Simulation summary

At the r2SCAN level, the 13 O atoms (those within 4 Å of the defect) at an O vacancy (charge +2; the missing O was bonded to 2 In and 1 Ga; nearest metals Ga at 2.4 Å, In at 2.5 Å, In at 2.5 Å, Ga at 3.0 Å and Zn at 3.1 Å) in InGaZnO₄ (amorphous) (remark: not checked against measurements; a learned potential made the glass; without the cell's charged background, about 0.2 eV higher per unit of positive charge) shows a mean initial-state ΔEB(O 1s) relative to the same atoms with no defect of 0.26 eV.